First-principles data

* SrAu3Zn2 in P6/mmm: rMS-RPBEl average DOS within approximately ±0.2 eV of the Fermi level 0.374 states/eV per atom
* In2MnZnF6 in Fm-3m, biaxial ε∥ = -1%, (110) plane: PBEsol+DMFT largest screened d-shell local moment in the paramagnetic phase 4.911 Bohr magnetons, max. d-shell μ_inst 4.920 Bohr magnetons
* LuScIn2N4 in R-3m: PET-OMat-S+D3(BJ) (machine-learned potential) K0 182 GPa
* CdHgZnSe3 in Pmm2: HSE06 hybrid DFT calculated energy band gap 1.02 eV
* SrCd3In6O12Te in R3m: DFT (PBEsol) polycrystalline transverse sound velocity 1.621 km/s, Debye temperature ΘD from the average sound velocity 199.4 K
* W2Ti2CuAl3 in P4mm: PET-MAD-S 1.6 (machine-learned potential) (remark: without LO-TO splitting) highest Γ-point phonon frequency 368 cm-1
* Al4Ge in I4/m: DFT (PBEsol) enthalpy of formation 0.05 eV atom⁻¹
* AlIrF6 in R-3: r2SCAN meta-GGA (remark: doubtful: two programs disagree under PBEsol) Voigt-Reuss-Hill Poisson ratio ν_VRH 0.186